DFT results

SiO₂ molecular sieve of framework type CFI (310 K, 0.7 bar), pure xenon gas by VASP (rev-vdW-DF2) -> adsorption heat 23.1 kJ/mol, activation barrier for diffusion in the crystal 0.999 RT